| crystal | case | functional | result |
|---|---|---|---|
| Al(N(CH3)2)2Br/γ-TiAl(110) (Al-terminated) | - | rev-vdW-DF2 | shortest bond from adsorbate Al to surface Al 2.78 Å; shortest bond from adsorbate Al to surface Ti 2.86 Å; shortest bond from adsorbate N to surface Al 2.01 Å; Al-Br bond length within the adsorbate 2.39 Å; Al-N bond length within the adsorbate 2.02 Å; C-N bond length within the adsorbate 1.48 Å |
| Al(Me-amd)Cl2 adsorbed on Al-terminated θ-CuAl2(001) | Me-amd: N,N'-dimethylacetamidinate | rev-vdW-DF2 | shortest bond from adsorbate Al to surface Al 2.79 Å; shortest bond from adsorbate N to surface Al 1.92 Å; shortest bond from adsorbate C to surface Al 2.17 Å; shortest bond from adsorbate Cl to surface Al 2.30 Å; longest Al-N bond length within the adsorbate 2.02 Å; longest C-N bond length within the adsorbate 1.54 Å |